r2SCAN+rVV10 predicts that NaScBi (space group I4/mmm) has an atomic volume of 29 Å³ per atom.